Simulation summary

monoclinic ZrO₂ in P2₁/c, Zr-site Hf complexed with Zr-site Mg, charge 0, atom: Hf with 7 O at 2.05 to 2.26 Å, part of the defect by PBEsol ΔSCF on r2SCAN geometries (remark: such values missed their lab check, which had only other elements; the frozen core may make Hf's shifts 10 to 20% too large) → Hf 4f BE shift referenced to the hafnium-on-zirconium defect with charge 0 -0.12 eV
zircon-type HfSiO₄, O-site N complexed with Si-site P, charge 0, atom: Hf with 1 N at 2.11 Å and 7 O at 2.12 to 2.30 Å, 2.1 Å from the defect by HSE06 ΔSCF on r2SCAN geometries (remark: such values missed their lab check, which had only other elements; the frozen core may make Hf's shifts 10 to 20% too large) → Hf 4f core-level binding energy shift from the defect-free crystal -0.43 eV
film of Hf₀.₅Zr₀.₅O₂ on SiO₂-covered Si(001), Hf atom (bonded to 6 O at 2.02 to 2.23 Å; 5.7 Å from the defect's centre; 4.8 Å into the amorphous Hf0.5Zr0.5O2 from the SiO2/Hf0.5Zr0.5O2 interface nearest the channel's upper face) at interstitial H (charge +1; 1.4 Å into the amorphous Hf0.5Zr0.5O2 from the SiO2/Hf0.5Zr0.5O2 interface nearest the channel's lower face) in a stack by PBEsol ΔSCF on HSE06 geometries (remark: atoms' shifts narrowly missed their lab check; one small model of the interface; a final state kept from drawing electrons into an empty level; the frozen core made Hf's shifts 21% too large in test molecules) → ΔBE(Hf 4f) vs. the interior mean of defect-free amorphous Hf₀.₅Zr₀.₅O₂ 0.21 eV, initial-state part of ΔE_B(Hf 4f) w.r.t. the mean E_B of interior sites in amorphous Hf₀.₅Zr₀.₅O₂ with the defect absent 0.22 eV, Hf 4f CLS, screening part (ref. mean line inside defect-free a-Hf₀.₅Zr₀.₅O₂) -0.01 eV
W(001)/orthorhombic Hf₀.₅Zr₀.₅O₂/W(001) stack, Hf atom (bonded to 1 H at 2.04 Å and 6 O at 2.06 to 2.26 Å; bonded to the added H; 2.9 Å into the orthorhombic Hf0.5Zr0.5O2 from the electrode's outer plane that the polarization points towards) at interstitial H (1.4 Å outside the electrode's outer plane that the polarization points towards) in a stack by LAK ΔSCF on r2SCAN geometries (remark: atoms' shifts narrowly missed their lab check; one small model of the interface; without the defect, a final state screened by an electron from the metal, up to 1 eV under the poorly screened one; a final state screened by an electron from the metal, up to 1 eV under the poorly screened one; the frozen core made Hf's shifts 21% too large in test molecules) → ΔE_B(Hf 4f) relative to the same atom in the defect-free system 0.17 eV
orthorhombic Hf0.5Zr0.5O2(100) on amorphous SiO2, Hf atom (bonded to 8 O at 2.04 to 2.66 Å; 4.7 Å from the defect's centre; 0.7 Å into the orthorhombic Hf0.5Zr0.5O2 from the interface) at an O vacancy with added H (charge +3; 1.4 Å into the amorphous SiO2 from the interface) in a stack by r2SCAN ΔSCF on HSE06 geometries (remark: atoms' shifts narrowly missed their lab check; one small model of the interface; the alloy is an ordered stand-in; includes a wider rearrangement of the stack; atoms move off their sites; the passivant doesn't stay bonded at the defect; the frozen core made Hf's shifts 21% too large in test molecules) → Hf 4f core-level shift from the average line within undefected orthorhombic-phase Hf₀.₅Zr₀.₅O₂ 1.34 eV
monoclinic HfO2 in P21/c, N on O's site next to interstitial Cu, charge +2, on the O site with 3 Hf at 2.04 to 2.14 Å, atom: Hf with 6 O at 2.04 to 2.22 Å, 1 N at 2.16 Å and 1 Cu at 2.56 Å, 2.2 Å from the defect by HSE06 ΔSCF on r2SCAN geometries (remark: such values missed their lab check, which had only other elements; the frozen core may make Hf's shifts 10 to 20% too large) → Hf 4f core-level binding energy shift from the defect-free crystal 0.16 eV
amorphous HfO2 on amorphous InGa3Zn2O8, Hf atom (bonded to 6 O at 2.02 to 2.32 Å and 2 F at 2.14 to 2.50 Å; bonded to the added F; 0.2 Å into the amorphous HfO2 from the interface) at an O vacancy with added 2 F (charge 0; 0.2 Å into the amorphous HfO2 from the interface) in a stack by PBEsol ΔSCF on HSE06 geometries (remark: atoms' shifts narrowly missed their lab check; one small model of the interface; includes a wider rearrangement of the stack; a lower structure may be missing; the frozen core made Hf's shifts 21% too large in test molecules) → ΔBE(Hf 4f) vs. the interior mean of defect-free amorphous HfO₂ -0.04 eV, initial-state part of ΔE_B(Hf 4f) w.r.t. the mean E_B of interior sites in amorphous HfO₂ with the defect absent -0.09 eV, Hf 4f CLS, screening part (ref. mean line inside defect-free a-HfO₂) 0.05 eV
monoclinic HfO2(010) between TiN(001) electrodes with 7.5 more O per nm², Hf atom (bonded to 7 O at 2.05 to 2.40 Å and 1 F at 2.69 Å; bonded to the added F; 3.2 Å into the monoclinic HfO2(010) from the electrode's outer plane) at interstitial F (0.6 Å outside the electrode's outer plane) in a stack by PBEsol ΔSCF on r2SCAN geometries (remark: atoms' shifts narrowly missed their lab check; one small model of the interface; includes a wider rearrangement of the stack; atoms move off their sites; the shift's zero is unsure by a few tenths of an eV; the frozen core made Hf's shifts 21% too large in test molecules) → Hf 4f XPS chemical shift relative to the average binding energy 3–5.5 Å from the metal electrode in defect-free monoclinic HfO₂(010) -0.12 eV, initial-state component of the Hf 4f CLS vs. the mean line in pristine m-HfO₂(010) at 3–5.5 Å from the metal -0.07 eV, core-hole screening contribution to the Hf 4f BE shift, referenced to the average over sites 3–5.5 Å from the metal in defect-free m-HfO₂(010) -0.05 eV
ordered Hf₀.₅Zr₀.₅O₂ in Pc, Hf-site Sr complexed with a H interstitial, polar orthorhombic phase, Hf and Zr in alternate (001) planes, charge -3, atom: Hf with 1 H at 2.06 Å and 7 O at 2.10 to 2.35 Å, 2.1 Å from the defect by r2SCAN ΔSCF (remark: such values missed their lab check, which had only other elements; the frozen core may make Hf's shifts 10 to 20% too large) → Hf 4f core-level binding energy shift from the defect-free crystal -0.50 eV, Hf 4f BE shift due to initial-state effects, relative to the perfect lattice -0.37 eV, screening contribution to the Hf 4f binding-energy shift with respect to the pristine crystal -0.13 eV
monoclinic HfO₂(001) film with Ti₃AlC(001) top and bottom electrodes, Hf atom (bonded to 5 O at 1.97 to 2.30 Å and 1 B at 2.58 Å; bonded to the added B; 2.6 Å into the monoclinic HfO2(001) from the electrode's outer plane) at interstitial B (0.6 Å outside the electrode's outer plane) in a stack by PBEsol ΔSCF on r2SCAN geometries (remark: atoms' shifts narrowly missed their lab check; one small model of the interface; the stack's own moments are left out; without the defect, a final state screened by an electron from the metal, up to 1 eV under the poorly screened one; a final state screened by an electron from the metal, up to 1 eV under the poorly screened one; the frozen core made Hf's shifts 21% too large in test molecules) → ΔE_B(Hf 4f) relative to the same atom in the defect-free system 0.08 eV, initial-state Hf 4f binding energy shift relative to the same atom in the defect-free structure -0.07 eV, final-state (screening) contribution to the Hf 4f binding energy shift relative to the same atom in the defect-free structure 0.15 eV
HfO₂/nitrided SiO₂/Si(001), Hf atom (bonded to 6 O at 1.93 to 2.32 Å; 5.0 Å into the amorphous HfO2 from the SiO2/HfO2 interface nearest the channel's upper face) in a stack by HSE06 ΔSCF (remark: atoms' shifts narrowly missed their lab check; one small model of the interface; a final state kept from drawing electrons into an empty level; the frozen core made Hf's shifts 21% too large in test molecules) → hafnium 4f binding energy minus its average over the interior of the amorphous HfO₂ layer -0.21 eV
amorphous HfO2 on monolayer WSe2, Hf atom (bonded to 4 O at 1.94 to 2.16 Å, 1 H at 2.17 Å and 1 Se at 3.26 Å; bonded to the added H; 1.5 Å into the amorphous HfO2 from the interface) at an O vacancy with added H (charge +1; 1.9 Å into the amorphous HfO2 from the interface) in a stack by PBEsol ΔSCF on HSE06+D3(BJ) geometries (remark: atoms' shifts narrowly missed their lab check; one small model of the interface; the frozen core made Hf's shifts 21% too large in test molecules) → ΔE_B(Hf 4f) relative to the same atom in the defect-free system 0.27 eV, initial-state Hf 4f binding energy shift relative to the same atom in the defect-free structure 0.46 eV, final-state (screening) contribution to the Hf 4f binding energy shift relative to the same atom in the defect-free structure -0.19 eV